Computed values

rev-vdW-DF2 run on inward transport of nitrogen atoms at the (100)-oriented iridium surface, 1.7 N atoms/nm², from its most stable site up to 2.15 Å deep to that 2.15 to 4.3 Å deep (remark: not checked against measurements; the real surface reconstructs, unlike this one; the saddle leads to a state with a displaced host atom; not the effective barrier, as the route passes a lower minimum that would trap the atom) finished: E_TS − E_IS without zero-point energy = 2.54 eV
BEEF-vdW on rescaled rev-vdW-DF2 geometries run on F ingress at the Al-terminated (100) face of RuAl, the most weakly bound atom of an adsorbed layer of 5.6 F atoms/nm² (4 per cell), with the others left on the surface, from its most stable site up to 2.15 Å deep to that 2.15 to 4.3 Å deep (remark: not checked against measurements; the shallow and deep sites lie at nearly one depth; metastable, as a structure with another adatom moved lies lower; the saddle leads to a state with another adatom moved; not the effective barrier, as the route passes a lower minimum that would trap the atom) finished: E_TS − E_IS without zero-point energy = 0.08 eV
rev-vdW-DF2 run on F out-diffusion at the W(110) surface, the most weakly bound atom of an adsorbed layer of 10.5 F atoms/nm² (6 per cell), with the others left on the surface, from its most stable site 2.15 to 4.3 Å deep to that up to 2.15 Å deep (remark: not checked against measurements; the saddle leads to a state with another adatom moved; not the effective barrier, as the route passes a lower minimum that would trap the atom) finished: E_TS − E_IS without zero-point energy = 0.74 eV
r²SCAN+rVV10 on rescaled rev-vdW-DF2 geometries run on outward diffusion of B at the Al-terminated θ-CuAl2(001) surface, 1.4 B atoms/nm², from its most stable site up to 2.15 Å deep to that on the surface (remark: not checked against measurements; the highest saddle may be that of a move along the surface; not the effective barrier, as the route passes a lower minimum that would trap the atom) finished: E_TS − E_IS without zero-point energy = 0.56 eV
RPBE on rescaled rev-vdW-DF2 geometries run on C migration toward the Si-terminated (110) face of Mo₃Si from below, 1.5 C atoms/nm², from its most stable site 2.15 to 4.3 Å deep to that up to 2.15 Å deep (remark: not checked against measurements; not the effective barrier, as the route passes a lower minimum that would trap the atom) finished: E_TS − E_IS without zero-point energy = 0.32 eV
RPBE on rescaled rev-vdW-DF2 geometries run on Si out-diffusion at the Pd(111) surface, 1.7 Si atoms/nm², from its most stable site 2.15 to 4.3 Å deep to that on the surface (remark: not checked against measurements; metastable, as a structure with a displaced host atom lies lower; the saddle leads to a state with a displaced host atom; not the effective barrier, as the route passes a lower minimum that would trap the atom) finished: E_TS − E_IS without zero-point energy = 0.30 eV
rev-vdW-DF2 run on outward diffusion of P at the Si/Ti-terminated C54-TiSi2(131) surface, axes a < b < c, 1.4 P atoms/nm², from its most stable site up to 2.15 Å deep to that on the surface (remark: not checked against measurements; a host atom moved far off its site; metastable, as a structure with a displaced host atom lies over 1 eV lower; the saddle leads to a state with a displaced host atom; not the effective barrier, as the route passes a lower minimum that would trap the atom) finished: E_TS − E_IS without zero-point energy = 0.19 eV
rev-vdW-DF2 run on inward diffusion of O at the Si-terminated CoSi2(111) surface, the most weakly bound atom of an adsorbed layer of 10.1 O atoms/nm² (5 per cell), with the others left on the surface, from its most stable site up to 2.58 Å deep to that 2.58 to 5.16 Å deep (remark: not checked against measurements; the thin clean slab is slightly more stable with its upper planes slid; the layer reconstructs the surface, and other reconstructions may be lower; metastable, as a structure with a displaced host atom lies over 1 eV lower; the saddle leads to a state with a displaced host atom; not the effective barrier, as the route passes a lower minimum that would trap the atom) finished: E_TS − E_IS without zero-point energy = 0.82 eV
BEEF-vdW on rescaled rev-vdW-DF2 geometries run on boron ingress at the Al/Co-terminated (110) face of CoAl, 1.5 B atoms/nm², from its most stable site up to 2.15 Å deep to that 2.15 to 4.3 Å deep (remark: not checked against measurements; run without spin, though it may be magnetic; a host atom moved far off its site; not the effective barrier, as the route passes a lower minimum that would trap the atom) finished: E_TS − E_IS without zero-point energy = 2.45 eV
RPBE on rescaled rev-vdW-DF2 geometries run on inward O diffusion at the FM Ni(111) surface, the most weakly bound atom of an adsorbed layer of 4.2 O atoms/nm² (2 per cell), with the others left on the surface, from its most stable site up to 2.15 Å deep to that 2.15 to 4.3 Å deep (remark: not checked against measurements; not the effective barrier, as the route passes a lower minimum that would trap the atom) finished: E_TS − E_IS without zero-point energy = 1.15 eV
RPBE on rescaled rev-vdW-DF2 geometries run on near-surface diffusion of F away from the bulk in Si/Ti-terminated TiSi(210), axes b < c < a, 1.0 F atoms/nm², from its most stable site 2.15 to 4.3 Å deep to that up to 2.15 Å deep (remark: not checked against measurements; the saddle leads to a state with a displaced host atom; not the effective barrier, as the route passes a lower minimum that would trap the atom) finished: E_TS − E_IS without zero-point energy = 0.57 eV
r²SCAN+rVV10 on rescaled rev-vdW-DF2 geometries run on near-surface diffusion of H away from the bulk in Al/Rh-terminated RhAl(110), the most weakly bound atom of an adsorbed layer of 10.6 H atoms/nm² (8 per cell), with the others left on the surface, from its most stable site 2.15 to 4.3 Å deep to that up to 2.15 Å deep (remark: not checked against measurements; not the effective barrier, as the route passes a lower minimum that would trap the atom) finished: E_TS − E_IS without zero-point energy = 0.18 eV